Calculated properties

DFT-PBE run on layered perovskite LiLaTiO4, (100) surface, 7.5 Å film finished: ionisation energy = 5.17 eV
DFT-PBEsol run on orthorhombic Si2CGe in #31, (100) surface, 5.0 Å film finished: specific surface energy = 1.39 J/m²
DFT (LDA) run on monoclinic GeSi2N4 in #6, neutral N monovacancy (VN) (site 3 of 8), 28-atom cell (remark: doubtful) finished: net spin magnetization integrated over the cell = 0.372 μ_B, max. atomic spin moment m_s = 0.052 μ_B
DFT-PBE run on B2 ScRu in #221, (110) surface, 18.2 Å film finished: specific surface energy = 1.85 J/m²
PBE0@PBE run on Zr3S4Se2 in C2/m finished: calculated minimum direct band gap = 2.327 eV
DFT-PBEsol run on MgCu2-type cerium dialuminide, neutral Ce monovacancy (VCe), 24-atom cell finished: max. atomic spin moment m_s = 0.658 μ_B
PBE+D3(BJ) run on monoclinic NbSnS2Se2 in #8 finished: V/N = 22.4 Å³ per atom
DFT-PBEsol run on Cu (copper), substitutional Ni (NiCu), 1 in 27 finished: density of states within about 0.4 eV of the Fermi energy = 0.297 states/eV per atom